formula  symmetry  system  experimental value  method  remark  result
Sr2AsCl  R-3m  (11-20) surface, 11.1 Å film  -  HSE  -  ionization energy 3.75 eV
Rb3KCu2P2  Pm, No. 6  neutral vacant Rb site (site 2 of 3), cell size N_atoms = 32  -  r²SCAN+rVV10  doubtful  total spin moment m_s of the cell 0.979 μB
thortveitite (scandium disilicate)  C2/m, No. 12  Nb dopant on a Sc site, site fraction 1/6  -  r²SCAN  doubtful  largest local magnetic moment (spin contribution) 1.184 μB
HfZrPt12Ag2  I4/mmm, No. 139  -  -  LDA (VWN)  doubtful: it includes the strain energy of another functional's geometry  mixing energy relative to HfPt6Ag and ZrPt6Ag in the Cmmm structure 0.066 meV/atom
CsCuBi2S4  Cmcm, No. 63  Cl dopant on a S site (next to 2 Cu), with 12.5% chlorine  -  r²SCAN  doubtful: the moment doesn't fit the electron count, so bands are partly filled on this k-mesh  calculated largest energy gap near the Fermi level 0.694 eV; calculated E_LUMO − E_HOMO 0.000 eV
ZrPdSi  P-62m, No. 189  (10-10)-oriented surface, 5.7 Å thick layer  -  HSE  -  calculated energy band gap 0.00 eV
SnGe14C  P3m1, No. 156  -  -  r²SCAN  -  average DOS within approximately ±0.4 eV of the Fermi level 0.074 states/eV per atom
Na2Li2Ta3NbTe8  Cm, No. 8  -  -  r²SCAN  doubtful  conduction-band effective mass 0.50 m_0
TiIr2In  I4/mmm, No. 139  -  -  PET-OMat-S (machine-learned potential)  -  E_form -0.55 eV per atom
CaMgTeSO8  P3m1, No. 156  -  -  GGA-PBEsol  -  V/N 14.0 Å3/atom
ScCuB  Cmcm, No. 63  neutral vacant B site, 30-atom host supercell, chemical potentials taken from the elemental phases  -  PET-OMAD-S (machine-learned potential)  -  formation energy E_f 2.70 eV
L12 Pt3Ag  Pm-3m  Mo substituting for Pt, 1 in 24  -  r²SCAN-L  -  average DOS within approximately ±0.4 eV of the Fermi level 0.795 states/eV per atom
monoclinic arsenic selenide  P2_1/c, No. 14  Cl dopant on a Se site (site 1 of 3), site fraction 1/24  -  rev-vdW-DF2  doubtful: it includes the strain energy of another functional's geometry  ΔE_sub 0.06 eV
InSbO3  R-3, No. 148  isolated sheet, 3L  -  PBEsol+D3  -  conduction-band effective mass 2.06 m_0
tetragonal silver thiogallate  -  (110)-oriented surface, 4.0 Å thick layer  bulk AgGaS2 (chalcopyrite, I-42d): band gap 2.7 eV (298 K)  HSE06@PBE  -  calculated minimum direct band gap 3.810 eV
Cs2PaF7  C2/c, No. 15  -  -  HSE  -  calculated minimum direct band gap 6.515 eV